First-principles data

[GGA-PBEsol] full-Heusler Sr2AuBi: formation energy = -0.8 eV per atom
[GGA-PBEsol] VRuCoPt (#47): formation energy = -0.3 eV per atom
[HSE06] FeB-type ZrGe: formation energy = -0.9 eV per atom
[HSE06] K2AlRhSeS3 (Cm), 1 + 1 superlattice: formation energy = -1.1 eV per atom